BiAlO3 (space group R-3), on the lattice of BiGaO3
functional: HSE06+D3(BJ)
lowest q = 0 optical phonon frequency ν_opt (minus sign if imaginary): 110.4 cm^-1

PdGeS4 (space group P2/m, no. 10)
functional: vdW-DF-cx
lowest q = 0 optical phonon frequency ν_opt (minus sign if imaginary): 118.6 cm^-1

Ti2V3Ni (space group R-3m, no. 166)
functional: PBEsol
lowest q = 0 optical phonon frequency ν_opt (minus sign if imaginary): 154.0 cm^-1

NiZrO3 (space group R-3, no. 148), +0.5% (10-10) biaxial strain
functional: r²SCAN
lowest q = 0 optical phonon frequency ν_opt (minus sign if imaginary): 167.3 cm^-1

CsIrSe2 (space group P-3m1, no. 164)
functional: r²SCAN
lowest q = 0 optical phonon frequency ν_opt (minus sign if imaginary): 53.70 cm^-1
ε_∞ (isotropic average): 8.974
n_∞ (orientational average): 2.996

ScInCdAl (space group Pmmm, no. 47)
functional: r²SCAN
lowest q = 0 optical phonon frequency ν_opt (minus sign if imaginary): 86.17 cm^-1

VWRhAu (space group Pmmm, no. 47)
functional: HSE06
lowest q = 0 optical phonon frequency ν_opt (minus sign if imaginary): 66.63 cm^-1

Ba2TcH7 (space group Cm, no. 8)
functional: r²SCAN
lowest q = 0 optical phonon frequency ν_opt (minus sign if imaginary): 46.21 cm^-1

MgY2GeO6 (space group R-3, no. 148)
functional: r²SCAN
lowest q = 0 optical phonon frequency ν_opt (minus sign if imaginary): 65.02 cm^-1

Ti3MoCuNi (space group I4/mmm, no. 139)
functional: EAM (force field)
lowest q = 0 optical phonon frequency ν_opt (minus sign if imaginary): 80.76 cm^-1

AgCu8 (space group I4/mmm, no. 139), +2.4% (001) biaxial strain
functional: PBEsol
lowest q = 0 optical phonon frequency ν_opt (minus sign if imaginary): 67.19 cm^-1

Cd2Hg2SeS2Te (space group Pm, no. 6), -1% uniaxial strain parallel to [010]
functional: Stillinger-Weber (force field)
lowest q = 0 optical phonon frequency ν_opt (minus sign if imaginary): 51.15 cm^-1